Computed values

compound, space group, system, method, remark, result
isolated neutral Ne–Se atom pair, -, "lowest electronic state found, head-on collision, by centre-of-mass energy", scalar-relativistic r2SCAN, not checked against measurements, distance of closest approach (at 1 eV) 2.123 Å; distance of closest approach (at 3 eV) 1.753 Å; distance of closest approach (at 10 eV) 1.370 Å; distance of closest approach (at 30 eV) 1.114 Å; distance of closest approach (at 100 eV) 0.869 Å; distance of closest approach (at 300 eV) 0.660 Å
CH3CH2C adsorbed on Ir(211), -, -, rev-vdW-DF2, -, net Bader charge on the adsorbate -0.25 e; work function change on adsorption (one adsorbate per 1.09 nm²) -0.43 eV; highest harmonic wavenumber of the adsorbate 3017 cm-1
a-InGaZnO4 obtained at a quenching rate of 270 K ps⁻¹, -, "In atom (bonded to 5 O at 2.02 to 2.31 Å), defect-free, quenched sample 5", HSE06 on r2SCAN geometries, "such values missed their lab check, which had only other elements; a learned potential made the glass", quadrupole coupling C_Q of ¹¹⁵In 297 MHz
gaseous SiH3N(C(CH3)(NCH3))(CH3), -, -, PBE0-D3(BJ), -, shortest Si-H distance 1.480 Å; longest Si-H distance 1.50 Å
α-quartz silica, -, "V_Si, net spin 1 μB at charge -3 and 0 μB at charge -4, in a metastable form at charge -3", HSE06, an unsure charge correction, transition level above valence band (-3/-4) 5.11 eV; transition level below conduction band (-3/-4) 2.71 eV
a shorted capacitor of wurtzite GaN (0001) between Si-ended NiSi2(111) electrodes, -, "8 cation planes thick, fluorite-type NiSi2 strained to fit the film, abrupt single-domain model, planes counted from the interface that the polarization points away from", r2SCAN+rVV10, not checked against measurements, mean cation Bader charge in cation plane 7 1.62 e; mean cation Bader charge in cation plane 8 1.31 e
"amorphous multicomponent oxide with In, Ga and Zn cations in a mole ratio of 1:1:4", -, "Zn atom (bonded to 4 O at 1.94 to 2.01 Å), defect-free, quenched sample 2", r2SCAN with semicore states, "such values missed their lab check; a learned potential made the glass; the sign means little, as η is near 1", quadrupole coupling C_Q of ⁶⁷Zn -15.5 MHz
zinc-blende indium phosphide, F-43m, "As_P-V_P associate, in the lowest form on its migration path", HSE06, a rival form or path lies close; the same calculation in r2SCAN missed its lab check, "lowest principal value of the elastic dipole (positive if it expands the crystal) (charge +1, Fermi level at the valence band top) -6.0 eV; middle principal value of the elastic dipole (positive if it expands the crystal) (charge +1, Fermi level at the valence band top) 1.0 eV; highest principal value of the elastic dipole (positive if it expands the crystal) (charge +1, Fermi level at the valence band top) 2.4 eV"
baddeleyite-type hafnium oxide, -, "C_O-V_O associate, charge -2, on the O site with 4 Hf at 2.14 to 2.25 Å, atom: Hf with 5 O at 2.08 to 2.23 Å and 1 C at 2.12 Å, 2.1 Å from the defect", HSE06 ΔSCF on r2SCAN geometries, "such values missed their lab check, which had only other elements; the frozen core may make Hf's shifts 10 to 20% too large", core-level Hf 4f binding-energy shift (relative to the perfect crystal) -1.97 eV
Ge-Te bond oxidation in an aqueous medium with Br2 as the oxidizing agent (GeTe represented by a GeH2(OH)-TeGeH3 cluster), -, "3 further explicit waters, etchant at 1 mol/L, multistep oxidation", r2SCAN-D4/SMD//B3LYP-D4, "this method missed its lab check; in ωB97M-V/SMD it lies below a neighboring minimum, so is no barrier from that side", "Gibbs energy of the first transition state relative to the separated reactants (Te-Br forms, 25 °C) 29.6 kJ/mol"
the gas-phase dissociative ionization e⁻ + RhMe(CO) → RhMe + CO⁺ + 2 e⁻, -, -, PBE0-D3(BJ)//ωB97X-D3(BJ), not checked against measurements; a ground state's spin is unsure, thermochemical threshold energy at 0 K 16.11 eV
gas-phase reaction PH2(OtBu) → PH2(OH) + Me2C=CH2, -, -, transition-state theory on CCSD(T)//PBE0-D3(BJ), not checked against measurements, log10 of the high-pressure rate constant in s⁻¹ (200 °C) -11.3; log10 of the high-pressure rate constant in s⁻¹ (300 °C) -6.8; log10 of the high-pressure rate constant in s⁻¹ (400 °C) -3.6